{"formula": "SnZr5Sb3", "sg": "Amm2, orthorhombic", "xc": "r2SCAN", "ΔHf [eV atom⁻¹]": -0.8}
{"formula": "Cd4CsAs3", "sg": "P4/mmm, tetragonal", "xc": "r2SCAN", "ΔHf [eV atom⁻¹]": -0.4}
{"formula": "BaCaF4", "sg": "Pnma", "xc": "r2SCAN", "ΔHf [eV atom⁻¹]": -4.1}
{"formula": "chalcopyrite BeSnAs2", "sg": "I-42d", "xc": "HSE06", "ΔHf [eV atom⁻¹]": -0.2}
{"formula": "Mg2Cs2Te3", "sg": "C2/m, monoclinic", "xc": "HSEsol", "ΔHf [eV atom⁻¹]": -1.2}
{"formula": "Al3InP4", "sg": "P-43m, cubic", "xc": "HSEsol", "ΔHf [eV atom⁻¹]": -0.6}
{"formula": "monoclinic barium carbonate", "sg": "P21/m, monoclinic", "experimental value": "BaCO3 (Pnma): formation enthalpy = -1218 kJ/mol (298 K)", "xc": "PBE", "ΔHf [eV atom⁻¹]": -2.3}
{"formula": "V2CsO5", "sg": "Pmmn, orthorhombic", "xc": "r2SCAN", "ΔHf [eV atom⁻¹]": -2.6}
{"formula": "AgFe2O6As", "sg": "Fdd2, orthorhombic", "xc": "PBE", "ΔHf [eV atom⁻¹]": -1.1}
{"formula": "Zn2AgRbSe3", "sg": "P42/mmc, tetragonal", "xc": "r2SCAN", "ΔHf [eV atom⁻¹]": -0.8}
{"formula": "U3Ir2Si4", "sg": "P-62m", "xc": "r2SCAN", "ΔHf [eV atom⁻¹]": -0.7}
{"formula": "LuHfSbO6", "sg": "P2/c", "xc": "r2SCANh", "ΔHf [eV atom⁻¹]": -3.0}